Calculated properties

formula, system, method, remark, result
clean (100)-oriented TiN surface, "reaction [C2H3O2]* + Ru(C6H6)(chd) → [C2H3O2]Ru(C6H6)* + chd (Ru(C6H6)(chd) = (benzene)(1,3-cyclohexadiene)ruthenium) at a full inhibitor layer of acetic acid (bound by AcOH → C2H3O2* + ½ H2; 5.6 per nm²), supercell area 1.78 nm², p_gas = 10 Pa", transition-state theory on rev-vdW-DF2//r²SCAN+rVV10, "not checked against measurements; a higher saddle may lie on the way; a spectator ligand has slipped on or left its metal; from a constrained structure, not a true saddle; the constraint may raise the top; with estimated vibrations", log10 of the reverse rate constant in s⁻¹ (250 °C) 3.0
bare amorphous HfO2, "reaction [C4H9S]* + MoO2Cl2 → Cl* + [C4H9S]MoO2Cl at a full inhibitor layer of butanethiol (bound by BuSH → C4H9S* + H*; 0.8 per nm²), 1.19 nm² cell, gas at 10 Pa", transition-state theory on rev-vdW-DF2//r²SCAN+rVV10, not checked against measurements; an unconfirmed saddle; in the adsorbed product the ligand only bridges to the surface; one patch of a glass that a learned potential made; with estimated vibrations, log10 of the reverse rate constant in s⁻¹ (400 °C) 7.9